Computed values

We ran r2SCAN+U on IrCo$_{2}$O$_{4}$ in Pbca, #61 (remark: without spin-orbit coupling) and found that its theoretical energy gap is 0.1 eV.
We ran HSE06 on Cs3CoFe3O8 in Cc and found that its theoretical energy gap is 2.8 eV.
When CrGe$_{2}$ in Pnma, #62 is calculated with r2SCAN, the theoretical energy gap is 0.0 eV.
We ran HSEsol on InAgFr$_{2}$Br$_{6}$ in Fm$\bar{3}$m, #225 and found that its theoretical energy gap is 1.3 eV.
We ran r2SCAN on HfO₄Rh in #11 and found that its theoretical energy gap is 0.1 eV.
When ZnRbSb in P6$_{3}$/mmc, #194 is calculated with evGW0, the theoretical energy gap is 1.4 eV.
We ran HSE06+D3 on CuOsTi$_{4}$ in Cmmm, #65 and found that its theoretical energy gap is 0.0 eV.
When Ta$_{2}$Hf$_{2}$MgC$_{2}$ in I4/mmm, #139 is calculated with r2SCAN, the theoretical energy gap is 0.0 eV.
When cristobalite-type BAsO$_{4}$ is calculated with HSE06, the theoretical energy gap is 6.9 eV.
When La2MgMn2P2N2 in I4/mmm is calculated with r2SCAN, the theoretical energy gap is 0.0 eV.
We ran r2SCAN on Hf2NbFe in Amm2 and found that its theoretical energy gap is 0.0 eV.
We ran r2SCAN+rVV10 on LiGeSe in P$\bar{3}$m1, #164 and found that its theoretical energy gap is 0.0 eV.
When NbRuCa$_{2}$O$_{7}$ in Ima2, #46 is calculated with HSE06, the theoretical energy gap is 2.3 eV.
We ran r2SCAN on MnBaSbSe$_{4}$ in P2$_{1}$/c, #14 and found that its theoretical energy gap is 0.6 eV.
We ran r2SCAN+rVV10 on ScPS4 in Pnna and found that its theoretical energy gap is 2.3 eV.
We ran HSE06 on SnGeAs$_{2}$ in I$\bar{4}$2d, #122 and found that its theoretical energy gap is 0.0 eV.
We ran r2SCAN on Ru$_{3}$V$_{5}$B$_{12}$ in P$\bar{6}$m2, #187 and found that its theoretical energy gap is 0.0 eV.
We ran r2SCANh on Cu$_{2}$SrO$_{2}$ in I4$_{1}$/amd, #141 and found that its theoretical energy gap is 2.9 eV. When Cu2SrO2 (I41/amd) is measured, the band gap is 3.3 eV (tetragonal, direct).
When Ti2RuO in P-6m2 is calculated with r2SCAN, the theoretical energy gap is 0.0 eV.
When Zr$_{3}$Si in I$\bar{4}$, #82 (no spin) is calculated with r2SCAN, the theoretical energy gap is 0.0 eV. When Zr3Si (Ti3P type, P42/n) is measured, the band gap is 0 eV (a metal, no gap).
We ran r2SCAN on MoSc$_{2}$N in R$\bar{3}$m, #166 and found that its theoretical energy gap is 0.0 eV.
We ran HSE06 on SrCe2Se4 in I-42d and found that its theoretical energy gap is 2.7 eV.
When V$_{3}$ZnO$_{6}$ in Pc, #7 is calculated with r2SCAN+U, the theoretical energy gap is 0.6 eV.
When AlCo$_{4}$Fe$_{2}$Ge in P4/mmm, #123 is calculated with r2SCAN, the theoretical energy gap is 0.0 eV.
We ran r2SCAN+U+rVV10 on Bi2Fe2O5 in P3 and found that its theoretical energy gap is 0.6 eV.
When Bi2RuO7 in P21 is calculated with r2SCAN+rVV10, the theoretical energy gap is 0.5 eV.
When BeSi2O5 in Pnma is calculated with HSE06, the theoretical energy gap is 6.8 eV.
When Nd$_{2}$Tb$_{4}$O$_{10}$ in P2/m, #10 is calculated with r2SCAN (remark: 4f levels left out), the theoretical energy gap is 4.4 eV.
When InFeCa in P$\bar{6}$2m, #189 is calculated with r2SCAN, the theoretical energy gap is 0.0 eV.
When OsNd$_{2}$LiO$_{6}$ in P2$_{1}$/c, #14 is calculated with HSE06 (remark: 4f levels left out), the theoretical energy gap is 2.4 eV.
We ran r2SCAN on ScGeNbO$_{6}$ in Pbcn, #60 and found that its theoretical energy gap is 3.7 eV.
When Ir4B in Cmcm is calculated with r2SCAN, the theoretical energy gap is 0.0 eV.